When B11 TiAg (space group #129) (at 600 K) is calculated with r²SCAN (remark: metallic, and in good metals electrons carry most of the heat; by r2SCAN, their part is 71 W/(m K) at 300 K; the lattice part leaves out scattering by electrons, so may be too high), the lattice thermal conductivity (a) is 5.1 W/(m K), the lattice thermal conductivity (b) is 5.1 W/(m K) and the lattice thermal conductivity (c) is 1.4 W/(m K).

When CoSb2O4 (space group P42/m) (at 600 K) is calculated with r²SCAN+U, the lattice thermal conductivity is 1.4 W/(m K), the isotopically pure lattice thermal conductivity is 1.4 W/(m K), the lattice thermal conductivity in 100 nm grains is 1.3 W/(m K), the lattice thermal diffusivity is 0.55 mm²/s, the isochoric heat capacity is 2.50 MJ/(m³ K) and the heat capacity weighted anharmonic linewidth percent of frequency is 6.2.

We ran r²SCAN on NdAsO4 (space group I41/a) (at 300 K) and found that its lattice thermal conductivity (a) is 9.4 W/(m K), its lattice thermal conductivity (b) is 9.4 W/(m K) and its lattice thermal conductivity (c) is 6.8 W/(m K).

We ran r²SCAN+rVV10 on BaLa2MnSe5 (space group I4/mcm) (at 600 K) and found that its lattice thermal conductivity (a) is 0.58 W/(m K), its lattice thermal conductivity (b) is 0.58 W/(m K) and its lattice thermal conductivity (c) is 0.50 W/(m K).